With r2SCAN+rVV10, we obtain for SiH4 adsorbed on fluorinated MgO(111), with 13.1 bridging F per nm² (adsorbed without dissociation, 1.09/nm²) a shortest adsorbate-surface Si(ads)···F(surf) contact (non-bonded) of 3.05 Å and a largest change in Si-H bond length on adsorption of 0.001 Å. With PBEsol on HSE06 geometries, we obtain for phosphorus replacing silicon in β-Si3N4 (space group P6_3/m) (charge -2, spin 1/2, about C1 symmetry, nucleus: Si with 4 N at 1.72 to 1.75 Å, 2.89 Å from the atom with the most spin, mean of 2 alike) (remark: this charge is never the stable one) an integrated spin magnetization in the atom's Voronoi volume of 0.014 electrons. With r²SCAN, we obtain for a titanium interstitial in fluorite CaF2 (remark: the spin is unsure; a lower state may be missing; the guest may have taken a host atom's site) an unpaired electron number in the q = +4 state of 0.0, an unpaired electron number in the q = +3 state of 1 and a Ti site-projected magnetic moment inside the PAW augmentation sphere, defect charge +3 of 0.91 μB. With r2SCAN+rVV10, we obtain for a 4-atom Ta cluster on the bare TaC(100) surface (energetically preferred 3D or upright adsorption geometry) a shortest Ta-Ta bond length in the cluster of 2.61 Å, a nearest-neighbor distance to a surface C atom of 2.06 Å, a qB(cluster) of 1.07 e, a ms of the cluster (Hirshfeld, net) of 3.5 μB and an E_adh, frozen free-cluster reference (positive = bound) of 9.83 eV. Calculations on an O atom (bonded to 1 In and 2 Ga; 3.60 Å from the defect) at an O vacancy holding two H (charge 0; as two H on metals; the missing O was bonded to 1 In, 1 Ga and 1 Zn; nearest metals Zn at 2.1 Å, In at 2.1 Å, Zn at 2.7 Å, Ga at 3.0 Å and Ga at 3.1 Å) in amorphous InGaZnO4 (cooled at 3 K/ps) with LAK on r2SCAN geometries (remark: such values missed their lab check; a learned potential made the glass) yield a ¹⁷O QCC (C_Q) of 5.31 MHz. Calculations on Al on Hf's site in a stack of monoclinic HfO2(001) between TaN(001) electrodes (3.2 Å from the electrode's outer plane at interface 1, in the monoclinic HfO2, at a site bonded to 1 N + 6 O, 7.5×10¹³ per cm²) with r²SCAN (remark: one site in one model; the defect moves or rebonds away from this site; includes another atom's leaving its site; not checked against measurements) yield an E_form at the electrode's EF, chemical potentials from fcc Al and hcp Hf of 1.84 eV. Calculations on Ge in place of one Al atom 2.9 Å below the Al-terminated NiAl(100) surface with RPBE on rescaled rev-vdW-DF2 geometries (remark: the same calculation in rev-vdW-DF2 missed its lab check on pure metals) yield a ΔE_seg (this site minus the equivalent site at 5.7 Å depth) of 0.05 eV. Calculations on the reaction ReOF4(g) + e⁻ → ReOF3⁺(g) + F(g) + 2e⁻ with B2GP-PLYP-D3(BJ)//ωB97X-D3(BJ) (remark: not checked against measurements) yield a thermodynamic threshold energy at 0 K of 14.28 eV. Calculations on a C atom (bonded to 3 F, and to Ir of the surface) of intact adsorbed CF3 on adsorbate-free Ir(111) (surface coverage 0.98 nm⁻²) with RPBE ΔSCF on r2SCAN+rVV10 geometries (remark: its lab check passed, but had no case like this) yield a C 1s BE (vs. EF, one-point calibration to experiment) of 289.14 eV. With r2SCAN+rVV10, we obtain for RuO4 adsorbed on a full inhibitor layer of diethyl sulfide (bound by Et2S → C4H9S* + ½ H2; 2.7 per nm²), less one molecule per cell, on clean copper (111) surface (surface cell area 1.48 nm²) (remark: not checked against measurements) an energy change on adsorption of the intact molecule (negative if bound) of -4.00 eV. Calculations on a free-standing 1.76 nm thick (111) film of cubic Rh (space group Fm-3m) (8 atomic layers thick, top surface covered by an ordered hydrogen overlayer at 8 atoms nm⁻²) with r²SCAN (remark: this method missed its lab check on elements' work functions; magnetic here, unlike the bulk, perhaps spuriously) yield a (Φ_top + Φ_bottom)/2 of 5.18 eV. With vdW-DF2, we obtain for HCOOH adsorbed on W(110), with half a layer of O in threefold hollows (2×1) (coverage 0.88 per nm², intact) (remark: not checked against measurements; at best metastable, as a reacted form is lower in r2SCAN+rVV10) an adsorption energy (negative if bound) of -0.43 eV.